Calculated properties

Q: What does ωB97M(2)//PBE0-D3(BJ) give for the gas-phase reaction RuCpMe(CO)2 → RuCpMe(CO) + CO (remark: this method missed its lab check)?
A: The bond-breaking enthalpy at 298 K is 212.6 kJ/mol.

Task: estimate the r2SCAN meta-GGA result for an In atom (with a share of the trapped electrons; neighbours O at 2.20, 2.25, 2.26, 2.27 and 2.38 Å; nearest metal Zn at 2.72 Å; 2.13 Å from the defect) at an O vacancy holding one H (charge -1; as H on metal; the missing O was bonded to 1 In and 3 Zn; nearest metals Zn at 1.5 Å, Zn at 2.0 Å, Zn at 2.1 Å, In at 2.1 Å and In at 3.5 Å) in amorphous In-Zn-O with In:Zn = 1:3 (remark: a learned potential made the glass; it may ionize in a larger cell; metals trap two of the electrons, and in HSE06 such forms are almost never as stable as charge +1).
Answer: sphere-projected s population difference for the same atom (defective minus defect-free) 0.08

Task: estimate the HSE06 on r²SCAN geometries result for an O atom (bonded to 4 In; 3.98 Å from the defect) at an O vacancy (charge +2; the missing O was bonded to 4 In; nearest metals In at 2.2 Å, In at 2.4 Å, In at 2.4 Å, In at 2.7 Å and In at 4.0 Å) in amorphous In2O3 (remark: such values missed their lab check; a learned potential made the glass; the sign means little, as η is near 1).
Answer: oxygen-17 quadrupolar coupling C_Q -0.87 MHz

Q: What does r²SCAN-D4//ωB97X-D3(BJ) give for the gas-phase reaction RuO4 + SiF(OSiH3)3 → RuO3(OSi(OSiH3)3)F (second reactant: a molecular model of a fluoride; surface modeled: silica) (remark: not checked against measurements; a species has a lower, rearranged form)?
A: The enthalpy change of the reaction at 298 K is 130.8 kJ/mol.

Task: estimate the r²SCAN+rVV10 result for tetrakis(dimethylamido)hafnium adsorbed on amorphous Si3N4 with 4.3 NH2 and 4.3 NH per nm² (1.16 nm² cell) (remark: not checked against measurements; one patch of a glass that a learned potential made; the adsorbed molecule has a nearly broken bond; the slab has a lower form).
Answer: energy of molecular adsorption, with negative values meaning bound -1.25 eV

Q: What does LAK on r²SCAN geometries give for an In atom (neighbours O at 2.15, 2.16, 2.18, 2.26, 2.28 and 2.31 Å; nearest metal In at 3.14 Å; 2.4 Å from the defect) at an O vacancy holding one H (charge 0; as H on metal; the missing O was bonded to 1 In and 2 Ga; nearest metals In at 1.9 Å, Zn at 2.0 Å, In at 2.4 Å, In at 2.5 Å and Ga at 3.4 Å) in amorphous mixed oxide of indium, gallium and zinc in the atomic proportions 4:1:1 (remark: a learned potential made the glass; the structure isn't a minimum in HSE06; this form is never the stable one in HSE06)?
A: The atomic s spin population ρ$_s$ in the PAW sphere is -0.002 electrons, the p-orbital spin population in the atom's PAW sphere is -0.002 electrons and the spin-up minus spin-down d occupation in the atom's PAW sphere is 0.001 electrons.

Task: estimate the GGA-PBEsol result for Ge on Nb's site in Nb (space group Im-3m) (remark: this method missed its lab check).
Answer: relaxation volume -3.6 Å3

Q: What does HSE06 ΔSCF on r²SCAN geometries give for Ru on Zn's site in wurtzite ZnO (space group P63mc) (charge +2, atom: Zn with 3 O at 1.90 to 1.91 Å, 5.3 Å from the defect) (remark: such values missed their lab check, which had only other elements)?
A: The Zn 2p BE shift vs. pristine crystal is 1.48 eV.

Task: estimate the transition-state theory on ωB97M-V//r²SCAN+rVV10 result for the reaction O-H* + Ru(cymene)(chd) → O-Ru(chd)(cymene·H)* (Ru(cymene)(chd) = (1,3-cyclohexadiene)(p-cymene)ruthenium) at a full inhibitor layer of bis(dimethylamino)dimethylsilane (bound by SiMe2(NMe2)2 + H* → SiC4H12N* + C2H7N; 0.7 per nm²) on methylated a-SiO$_2$ slab modeling SiOCH, bearing 2.8 Si-CH$_3$ groups and 1.4 OH groups per nm² (at a gas pressure of 10 Pa, in a 1.45 nm² simulation cell) (remark: not checked against measurements; an unconfirmed saddle; one patch of a glass that a learned potential made; the slab may have a lower form; with estimated vibrations).
Answer: log10 of the surface reaction rate constant relative to the adsorbed state, k in s⁻¹, T = 250 °C -9.1

Q: What does r²SCAN+rVV10 give for the reaction H2O(g) → OH* + H* (dissociative adsorption) at the two atoms of one dimer (bare Si and bare Si) on otherwise Cl-covered Si(001)-2×1 (2.36 nm² cell)?
A: The equilibrium length of the product's newly created O-Si bond is 1.65 Å and the equilibrium length of the product's newly created H-Si bond is 1.49 Å.

Task: estimate the r²SCAN+rVV10 with HSE06 band edges result for Na$_\text{Mo}$ in molybdenite (molybdenum disulfide) (space group P6$_3$/mmc, #194) (best-case growth conditions for incorporation, μ_Na = -1.89 eV and μ_Mo = -2.72 eV with the elemental standard states as zero) (remark: a lower state may be missing; an unsure finite-size correction; not checked against measurements).
Answer: energy of formation for net charge -3 with the electron chemical potential at the VBM 7.33 eV

Q: What does r2SCAN meta-GGA give for an O vacancy near the interface of HfO$_2$/SiO$_2$ on the Si(001) substrate (in amorphous SiO$_2$, 0.1 Å from interface 1 with the upper Si(001) face, site coordinated by 2 Si) (remark: one site in one model; shallow levels aren't counted)?
A: The equilibrium charge state for any Fermi level position in the Si gap is 0.00 e.